{"compound": "wurtzite CuCl", "space_group": "P63mc", "system": "-0.8% uniaxial strain along [1-100]", "method": "r2SCANh", "remark": "doubtful: it includes the strain energy of another functional's geometry", "strain energy Es [meV atom⁻¹]": -0.157}